Simulation summary

Q: What does HSE06 give for TlAgSc2Te4 (space group Cmcm)?
A: The calculated Eg^dir is 0.99 eV, the calculated fundamental gap including spin–orbit effects is 0.76 eV, the density ρ is 6.43 g/cm³ and the energy relative to competing phases is 78 meV/atom.

Task: estimate the r2SCAN result for LiAl5S8 (space group I-4m2).
Answer: calculated Eg^dir 3.42 eV

Task: estimate the HSE06 result for Zr2CoCuSn2 (space group P-4m2).
Answer: calculated Eg^dir 0.44 eV

Q: What does r2SCAN give for TiTa4Fe6Sb5 (space group P1)?
A: The calculated Eg^dir is 0.15 eV.